Compound  Symmetry  Case  Functional  Lowest optical phonon frequency at Γ (imaginary shown as negative) [cm^-1]
In2Si2O7  C2/m  +1% uniaxial strain along [001]  SOGGA  107.0
Au3Ag4  Immm  +2.4% uniaxial strain along [010]  r²SCAN  30.51
CO2  R-3c  -  HSE06+D3(BJ)  10.41
zinc-blende SiGe  F-43m  +0.75% uniaxial strain along [110]  WC  406.1